amorphous In-Ga-Zn-O (In:Ga:Zn = 4:1:1), In atom (bonded to 6 O; 3.94 Å from the defect) at interstitial H (charge -1; as H on metal; nearest metals Ga at 1.6 Å, In at 2.8 Å, In at 3.1 Å, In at 3.3 Å and Ga at 3.3 Å) / HSE06 on r2SCAN geometries (remark: such values missed their lab check, which had only other elements; a learned potential made the glass; usually not the lowest form at this charge) / ¹¹⁵In NQCC (C_Q): -171 MHz
beta-Ga2O3, Ga-site Zn next to Ga-site Zn, charge -1, spin 1/2, on the Ga site with 4 O at a mean 1.84 Å and the Ga site with 4 O at a mean 1.84 Å, about Cs symmetry, nucleus: O with 1 Ga at 1.97 Å and 2 Zn at 1.99 Å, with the most spin / r2SCAN on HSE06 geometries / C_Q(¹⁷O): -10.5 MHz / Voronoi atomic spin population ρ: 0.741 electrons
In2O3 (amorphous), In atom (bonded to 6 O; 3.96 Å from the defect) at interstitial H (charge +1; as a hydroxyl; nearest metals In at 2.6 Å, In at 2.6 Å, In at 2.6 Å, In at 2.7 Å and In at 2.8 Å) / r2SCAN meta-GGA (remark: not checked against measurements; a learned potential made the glass; without the cell's charged background, about 0.2 eV higher per unit of positive charge; with the core hole its sign may differ) / In 1s BE shift (initial state only) vs. mean In BE of the defect-free film: -0.55 eV / In 1s binding energy shift without final-state effects, relative to the same atom in the absence of the defect: 0.01 eV
amorphous In-Ga-O with In:Ga = 2:1, O atom (bonded to 2 In and 1 Ga; 2.76 Å from the defect) at an O vacancy holding one H (charge -1; as H on metal; the missing O was bonded to 1 In and 2 Ga; nearest metals In at 1.5 Å, Ga at 2.1 Å, Ga at 2.1 Å, In at 3.2 Å and Ga at 3.4 Å) / r2SCAN meta-GGA (remark: not checked against measurements; a learned potential made the glass; the structure isn't a minimum in HSE06; it may ionize in a larger cell; metals trap two of the electrons, and in HSE06 such forms are almost never as stable as charge +1; without the cell's charged background, about 0.2 eV higher per unit of positive charge; with the core hole its sign may differ) / O 1s BE shift (initial state only) vs. mean O BE of the defect-free film: -0.23 eV / O 1s binding energy shift without final-state effects, relative to the same atom in the absence of the defect: -0.06 eV
pristine rutile GeO2(110) after substitution of 2 Cl for each of 2.8 O/nm², reaction O(surface) + 2 HCl(g) → 2 Cl(surface) + H2O(g), A = 1.07 nm² per surface cell / rev-vdW-DF2//r2SCAN+rVV10 (remark: not checked against measurements; sensitive to the slab's thickness) / mean differential reaction energy over the range from zero to this coverage: -0.95 eV / mean reaction energy between 1.9 nm⁻² and this coverage: -0.70 eV
amorphous In-Ga-Zn oxide (In:Ga:Zn = 1:3:2), O atom (neighbours Ga at 1.81 Å (which has 4 O), Zn at 1.93 Å (4 O), Zn at 1.95 Å (4 O); 2.73 Å from the defect) at an O vacancy with one H 3.6 Å away (charge -1; as H on metal; the missing O was bonded to 1 Ga and 3 Zn; the metals nearest to the vacant site are Zn at 1.2 Å, Ga at 1.6 Å, Zn at 2.4 Å, Ga at 3.0 Å and Ga at 3.5 Å) / r2SCAN meta-GGA (remark: not checked against measurements; a learned potential made the glass; metals trap two of the electrons, and in HSE06 such forms are almost never as stable as charge +1; without the cell's charged background, about 0.2 eV higher per unit of positive charge; with the core hole its sign may differ) / O 1s BE shift (initial state only) vs. mean O BE of the defect-free film: -0.71 eV / O 1s binding energy shift without final-state effects, relative to the same atom in the absence of the defect: -1.07 eV
reaction Si(OH)3-OH + H2O (Si–O cleavage, aq), no explicit water beyond the model, etchant concentration 1 mol·L⁻¹, associative mechanism / ωB97M-V/SMD//B3LYP-D4 (remark: this method missed its lab check) / gas-phase electronic energy component of the Gibbs free energy of activation at 25 °C: 83.6 kJ/mol / implicit solvation term in ΔG‡ (25 °C): 23.9 kJ/mol / zero-point vibrational energy (ZPVE) contribution to the Gibbs energy of activation at 25 °C: 4.4 kJ/mol / thermal correction to ΔH‡ at 25 °C (ZPE not included): -5.2 kJ/mol / ΔG‡ − ΔH‡ at 25 °C (entropic term, −TΔS‡): 32.9 kJ/mol
one CO molecule on a suspended h-BN monolayer with an H-passivated 13-atom hole (three rings sharing one B), one H on each of its 9 rim atoms / RPBE-D3(0) on r2SCAN+rVV10 geometries (remark: r2SCAN+rVV10 missed its lab check on the few such cases measured) / adsorption energy E_ads in the physisorbed state (negative when bound): -0.201 eV
diamond-cubic Ge (space group Fd-3m, #227), Ti interstitial, at the measured lattice, charge +2, spin 1, about C3v symmetry, nucleus: Ge with 4 Ge at 2.45 to 2.57 Å and 1 Ti at 2.83 Å, 2.83 Å from the atom with the most spin, mean of 3 alike / r2SCAN on HSE06 geometries (remark: a mean over unlike nuclei or directions; the isotropic part lacks core polarization) / isotropic hyperfine coupling A_iso of the ⁷³Ge nucleus: 0.84 MHz / ⁷³Ge axial hyperfine parameter b (defined by A∥ = a + 2b): -0.75 MHz
amorphous In-Ga-Zn oxide (In:Ga:Zn = 2:1:3), Zn atom (with a share of the trapped electrons; neighbours O at 1.94, 1.97 and 2.35 Å; nearest metal Ga at 2.39 Å; 3.24 Å from the defect) at an O vacancy holding one H (charge -1; as H on metal; the missing O was bonded to 1 In and 3 Zn; nearest metals Zn at 2.0 Å, Zn at 2.2 Å, In at 2.2 Å, Zn at 2.4 Å and Zn at 3.2 Å) / HSE06 on r2SCAN geometries (remark: such values missed their lab check; a learned potential made the glass; it may ionize in a larger cell; metals trap two of the electrons, and in HSE06 such forms are almost never as stable as charge +1) / nuclear quadrupole coupling constant C_Q of ⁶⁷Zn: 29.1 MHz / electric-field-gradient (EFG) asymmetry η: 0.64
a Si vacancy near the interface of Si2N2O on Si(001), 3.5 Å into the Si from interface 2, at a site bonded to 4 Si / TASK (remark: one site in one model; a nearby site is lower; a lower state of another sort isn't counted; includes a wider rearrangement of the stack; the carrier is trapped on other atoms nearby; not converged with the cell's size; the same calculation in HSE06 missed its lab check) / trap energy E_T − E_V for the 0/-1 transition, referenced to the Si valence band: 0.64 eV
polar o-Hf0.5Zr0.5O2 co-doped on the cation sublattice with Sr (6.25%) and Nb (12.5%), zero stress, one Hf13Zr13Nb4Sr2O64 SQS supercell, best unconstrained minimum-energy path found for switching 32 f.u. / HSE06 on r2SCAN+rVV10 geometries / calculated electronic band gap (at the transition state): 4.59 eV
RuAl (space group Pm-3m, #221), freestanding 1.12 nm thick membrane with (111) surface orientation, made, 13-atomic-layer slab, Al termination on both surfaces, ordered F overlayer adsorbed on the upper one at a coverage of 6.5 atoms/nm², 300 K, current ∥ [1-21] / r2SCAN meta-GGA (remark: not checked against measurements) / Sharvin conductance per unit width with E_F shifted by -0.2 eV: 12.4 G₀/nm / Sharvin conductance per unit width with E_F shifted by -0.1 eV: 11.9 G₀/nm / Sharvin conductance per unit width with E_F shifted by +0.1 eV: 10.1 G₀/nm / Sharvin conductance per unit width with E_F shifted by +0.2 eV: 9.08 G₀/nm
hydroxylated α-Al2O3(0001), with 15.3 bridging OH per nm², Ir atom (in a molecule with no bond to the surface; bonded to 6 O) of intact adsorbed Ir(acac)3, coverage 0.73 per nm² / r2SCAN on r2SCAN+rVV10 geometries / Bader atomic charge q(Ir) in the electronic ground state: 1.57 e / Q_Bader of Ir (final state, incl. core-hole charge): 1.53 e / increase in the adsorbate's Bader electron population with the core hole (an overestimate of the charge transfer): 0.05
the gas-phase protolysis WH(O)2Cl + H2 → WH2(O)2 + HCl / ωB97M-V//ωB97X-D3(BJ) (remark: this method missed its lab check on transition metals' reaction enthalpies) / ΔH of reaction at 298 K: 136.7 kJ/mol / reaction Gibbs energy Δ_rG at 100 °C and 1 bar: 130.4 kJ/mol / reaction Gibbs energy Δ_rG at 200 °C and 1 bar: 129.0 kJ/mol / reaction Gibbs energy Δ_rG at 300 °C and 1 bar: 127.9 kJ/mol / reaction Gibbs energy Δ_rG at 400 °C and 1 bar: 126.9 kJ/mol
rock-salt MgO with 2 Nb and 6 Li on Mg sites in a 16-formula-unit supercell, lowest arrangement found, stress-free, space group Fmmm, pseudocubic axes a ≤ b ≤ c, single domain at 0 K and fixed strain / DFT (PBEsol) (remark: the same calculation in r2SCAN+rVV10 missed its lab check; r2SCAN+rVV10 misses the rise in permittivity seen in real (Be,Mg)O films) / smallest principal component of the static permittivity tensor: 14.7 / principal static dielectric constant ε_2 (ε_1 ≤ ε_2 ≤ ε_3): 15.6 / largest principal static dielectric constant: 17.1